Sc2InIrO8 (Cmmm) by DFT (r2SCAN) → magnetization M 0.17 Bohr magnetons per atom
FrLiCdS2 (I-4m2) by r2SCAN+rVV10 → calculated E_gap 2.48 eV
La10Bi8O27 (P1) by DFT (r2SCAN) → 24 component of the elastic stiffness tensor in Voigt notation -7.9 GPa, 25 component of the elastic stiffness tensor in Voigt notation 0.1 GPa, 26 component of the elastic stiffness tensor in Voigt notation 0.2 GPa, 34 component of the elastic stiffness tensor in Voigt notation -4.2 GPa, 35 component of the elastic stiffness tensor in Voigt notation 0.4 GPa, 36 component of the elastic stiffness tensor in Voigt notation 0.2 GPa
Sr2In3Sn (Cm) by DFT (r2SCAN) → unscreened free-carrier plasma energy ħω_p 3.12 eV, lowest principal unscreened plasma frequency 2.43 eV, energy of the lowest-lying plasmon 11.26 eV, opaque-surface solar absorptance α_sol 42 %, daylight transmittance of a 10 nm film 16 %, width of the photon-energy range with hyperbolic dispersion 0.00 eV
Sr11Ge4N6 (P4/nbm) by DFT (r2SCAN) → calculated volume deformation potential of the minimum direct band gap 1.70 eV, modulus of hydrostatic compression 46.7 GPa
CsAu3Se2 (P-3m1) by r2SCAN+rVV10 shifted to the HSE06 gap → refractive index at 589 nm (E ⊥ c) 2.86, refractive index at 589 nm for light polarized along c 2.65
RbK2CdBr5 (I4/mcm) by r2SCAN+rVV10 shifted to the HSE06 gap → refractive index at 589 nm (E ⊥ c) 1.77, refractive index at 589 nm for light polarized along c 1.79
Mg2MnSc2S6 (C2/m) by DFT (r2SCAN) → calculated direct gap E_g^dir 1.42 eV
Ba2HfSeS3 (Immm) by hybrid DFT (HSE06) → calculated E_gap 1.52 eV
Y2NiRh (Fm-3m) by DFT (r2SCAN) → 11 component of the elastic stiffness tensor in Voigt notation 160 GPa, 12 component of the elastic stiffness tensor in Voigt notation 74.1 GPa, 44 component of the elastic stiffness tensor in Voigt notation 35.7 GPa
BaMgAg2In2 (P-3m1) by DFT (r2SCAN) → width of the photon-energy range with hyperbolic dispersion 0.62 eV, average interband dielectric loss factor ε″ over the 800–2500 nm band 23
Rb3Cr2NpSe6 (C2/m) by r2SCAN+rVV10 → n(Rb 4p) per atom summed over filled states 6.0, normalized first moment of the occupied Rb 4p projected density of states about the VBM -12.11 eV, n(Cr 3d) per atom summed over filled states 4.7, normalized first moment of the occupied Cr 3d projected density of states about the VBM -2.63 eV, n(Np 6d) per atom summed over filled states 2.0, n(Np 5f) per atom summed over filled states 4.2
SrZn3Al2 (Cmcm) by DFT (r2SCAN) → unscreened free-carrier plasma energy ħω_p 4.08 eV, lowest principal unscreened plasma frequency 2.65 eV, energy of the lowest-lying plasmon 11.67 eV, quasi-static Q_LSPR (−ε_1/ε_2) at 633 nm 0.21, opaque-surface solar absorptance α_sol 33 %, daylight transmittance of a 10 nm film 12 %
Zr4C3As (P6_3/mmc) by DFT (r2SCAN) → average Bader volume of Zr 12.2 Å3, average Bader volume of C 15.2 Å3, average Bader volume of As 23.4 Å3
PdPt6Al (P4/mmm) by DFT (r2SCAN) → 11 component of the elastic stiffness tensor in Voigt notation 308 GPa, 12 component of the elastic stiffness tensor in Voigt notation 223 GPa, 13 component of the elastic stiffness tensor in Voigt notation 210 GPa, 33 component of the elastic stiffness tensor in Voigt notation 331 GPa, 44 component of the elastic stiffness tensor in Voigt notation 85.4 GPa, 66 component of the elastic stiffness tensor in Voigt notation 102 GPa
Ca6Bi2P (P2_1/c) by r2SCAN+rVV10 → average Bader charge of Bi -2.23 e, average Bader charge of P -2.15 e
Cs3Tl3CaCl8 (R-3m) by r2SCAN+rVV10 → electron DOS effective mass 0.72 m0, effective DOS N_c (T = 300 K) 1.5e+19 cm^-3, energy separation between the two lowest conduction bands 0.30 eV, m_h 2.0 m0, hole DOS effective mass 3.8 m0, effective density of states in the valence band at 300 K 1.8e+20 cm^-3
Hf3Ti3GaSb2 (P-62m) by DFT (r2SCAN) → CIELAB lightness 75, a* value 4, CIELAB yellow-blue coordinate b* 8, C* value in CIELAB color space 9
LaCoIn2Bi (P4/mmm) by r2SCAN+rVV10 (remark: metallic, and in good metals electrons carry most of the heat) → Pugh's ductility index (B/G) 2.68, longitudinal sound velocity 3.53 km/s, transverse sound velocity 1.76 km/s, average speed of sound 1.98 km/s, θ_D 201 K, minimum lattice thermal conductivity 0.46 W m⁻¹ K⁻¹
Sr2CaAuN (P4/mmm) by r2SCAN+rVV10 → absolute value of the nuclear quadrupole coupling constant of calcium 12.4 MHz, position of the highest-frequency peak in the calcium NQR spectrum 2.66 MHz, EFG V_zz (N) -0.22 ×10²¹ V/m², electric field gradient asymmetry η at the nitrogen nucleus 0.00, absolute value of the nuclear quadrupole coupling constant of nitrogen 0.110 MHz, position of the highest-frequency peak in the nitrogen NQR spectrum 0.082 MHz
HfAuZn2 (Cmcm) by DFT (r2SCAN) → orbital-resolved DOS at E_F for Hf 5d (eV⁻¹ per Hf atom) 1.51, orbital-resolved DOS at E_F for Au 5d (eV⁻¹ per Au atom) 0.11, orbital-resolved DOS at E_F for Zn 3d (eV⁻¹ per Zn atom) 0.018
LiAuBr4 (P2_1/c) by hybrid DFT (HSE06) → calculated E_gap 1.83 eV
C14H10O2N2Cl2 (P-1) by r2SCAN + SOC → valence-band spin-splitting energy 0.00 meV, VB spin-splitting coefficient α 0.00 eV Å, energy separation of the spin-split conduction bands 0.00 meV, SOC-induced spin-splitting parameter α (conduction band) 0.00 eV Å
BiMgCoO5 (P2_1/c) by r2SCAN+U → electron DOS effective mass 0.71 m0, effective DOS N_c (T = 300 K) 1.5e+19 cm^-3, ΔE to next CB (same spin) 0.37 eV, m_h 4.6 m0, hole DOS effective mass 7.1 m0, effective density of states in the valence band at 300 K 4.7e+20 cm^-3
ordered CaHf0.5Zr0.5P2 (P2/m) by DFT (r2SCAN) → 11 component of the elastic stiffness tensor in Voigt notation 167 GPa, 12 component of the elastic stiffness tensor in Voigt notation 41.9 GPa, 13 component of the elastic stiffness tensor in Voigt notation 52.6 GPa, 22 component of the elastic stiffness tensor in Voigt notation 167 GPa, 23 component of the elastic stiffness tensor in Voigt notation 53.1 GPa, 33 component of the elastic stiffness tensor in Voigt notation 152 GPa
Nb3VMn4 (P4/mmm) by DFT (r2SCAN) → ρλ along the worst axis 18.5 ×10⁻¹⁶ Ω m², current spin polarisation P -3 %
PdAuZn4 (C2/m) by DFT (r2SCAN) → σ_abs/V for a small spherical nanoparticle in water at λ = 400–700 nm 22 μm²/μm³, σ_abs/V for a small spherical nanoparticle in water at λ = 700–1350 nm 2.7 μm²/μm³
MnPd8Sb2 (Imm2) by DFT (r2SCAN) → first-neighbor distance r(Pd–Sb) 2.59 Å, minimum Pd–Pd interatomic distance 2.64 Å, first-neighbor distance r(Mn–Pd) 2.67 Å
ScFeCoSi2 (I-4m2) by DFT (r2SCAN) → ε_2 at 0.5 eV excluding the intraband (Drude) term 32, ε_2 at 0.75 eV excluding the intraband (Drude) term 28, ε_2 at 1 eV excluding the intraband (Drude) term 17, ε_2 at 1.25 eV excluding the intraband (Drude) term 21, ε_2 at 1.5 eV excluding the intraband (Drude) term 22, ε_2 at 2 eV excluding the intraband (Drude) term 12
La2InGe2 (P4/mbm) by DFT (r2SCAN) → average Bader volume of La 24.1 Å3, average Bader volume of In 30.5 Å3, average Bader volume of Ge 27.1 Å3
C12H16N2O4 (P-1) by r2SCAN+rVV10 → average volume per atom 8.5 Å3/atom
C6H7ClN2O2 (P-1) by r2SCAN+rVV10 → average Bader charge of C 0.57 e, average Bader charge of H 0.36 e, average Bader charge of O -1.23 e, average Bader charge of N -1.35 e, average Bader charge of Cl -0.75 e